{"compound": "bare Ru(10-10) following chlorine adsorption, 4.4 × 10¹⁴ cm⁻² Cl added", "system": "0.92 nm^2 surface supercell", "method": "rev-vdW-DF2//r2SCAN+rVV10", "remark": "its electronic state is in doubt; r2SCAN+rVV10 missed its lab check on level shifts; r2SCAN+rVV10's magnetism here may be an artefact", "electron work function [eV]": 5.51, "work-function difference, modified minus unmodified surface [eV]": 0.50}